formula	case	method	remark	result
otherwise H-terminated Si(001)-2×1	band of the Ge-N stretch of NH2 bonded to Ge (mixed with the wag of NH2 bonded to Ge; the higher in wavenumber of 2 such; one mode per cell) at the reacting site after the step NH3(g) → NH2* + H* (at the two atoms of one dimer (bare Ge and bare Ge)), lateral cell size 2.4 nm²	GGA-PBEsol	not checked against measurements; the product may have lower forms; rough, from few k-points	infrared intensity (per cell, summed over both in-plane directions) 61 km/mol
α-cristobalite SiO2(101) with 4.9 single silanols per nm²	band of the symmetric C-H stretch of CH2 bonded to two C (mixed with the symmetric C-H stretch of CH3 bonded to C; one mode per cell) at the reacting site after the step O-H* + Si(nPr)Cl3 → O-Si(nPr)Cl2* + HCl, 1.6 nm² cell	r2SCAN+rVV10	not checked against measurements; the product may have lower forms	infrared intensity (per cell, field normal to the surface) 8.7 km/mol